r²SCAN gives YRhAs (yttrium rhodium arsenide) in P-62m a unscreened plasma energy of free electrons of 2.85 eV, a least unscreened plasma energy over polarisations of 2.28 eV, a lowest plasmon of 17.59 eV, a sunlight absorbed by an opaque piece of 54 %, a daylight through a 10 nm film of 31 % and a width of hyperbolic range of 0.00 eV.

r²SCAN predicts that ErNiIn intermetallic in P-62m has a unscreened plasma energy of free electrons of 3.88 eV, a least unscreened plasma energy over polarisations of 3.12 eV, a lowest plasmon of 14.03 eV, a sunlight absorbed by an opaque piece of 43 %, a daylight through a 10 nm film of 23 % and a width of hyperbolic range of 0.00 eV.

r²SCAN gives Ca2Pd3Ge2 in Pmma a unscreened plasma energy of free electrons of 3.19 eV, a least unscreened plasma energy over polarisations of 1.60 eV, a lowest plasmon of 12.37 eV, a plasmonic quality −ε1/ε2 at 633 nm of 0.58, a sunlight absorbed by an opaque piece of 41 % and a daylight through a 10 nm film of 37 %.

r²SCAN predicts that FeNiIr2 intermetallic in I4/mmm has a unscreened plasma energy of free electrons of 4.28 eV, a least unscreened plasma energy over polarisations of 3.69 eV, a plasmonic quality −ε1/ε2 at 633 nm of 0.44, a sunlight absorbed by an opaque piece of 26 %, a daylight through a 10 nm film of 10 % and a width of hyperbolic range of 0.00 eV.

r²SCAN gives La2PdCuAs2O2 in P-4m2 a unscreened plasma energy of free electrons of 3.53 eV, a least unscreened plasma energy over polarisations of 0.63 eV, a lowest plasmon of 1.58 eV, a width of clear window above plasmon of 0.40 eV, a sunlight absorbed by an opaque piece of 59 % and a daylight through a 10 nm film of 57 %.

r²SCAN predicts that Fe2Ni9Al in P4/mmm has a unscreened plasma energy of free electrons of 4.95 eV, a least unscreened plasma energy over polarisations of 4.60 eV, a lowest plasmon of 11.94 eV, a plasmonic quality −ε1/ε2 at 633 nm of 0.42, a sunlight absorbed by an opaque piece of 32 % and a daylight through a 10 nm film of 16 %.

r²SCAN gives CoIrAl2 intermetallic in P4/mmm a unscreened plasma energy of free electrons of 4.30 eV, a least unscreened plasma energy over polarisations of 3.66 eV, a lowest plasmon of 22.41 eV, a sunlight absorbed by an opaque piece of 48 %, a daylight through a 10 nm film of 33 % and a width of hyperbolic range of 0.00 eV.

r²SCAN predicts that Sr6In5Sn in Cmmm has a unscreened plasma energy of free electrons of 4.24 eV, a lowest plasmon of 10.37 eV, a plasmonic quality −ε1/ε2 at 633 nm of 0.84, a sunlight absorbed by an opaque piece of 34 %, a daylight through a 10 nm film of 39 % and a width of hyperbolic range of 0.00 eV.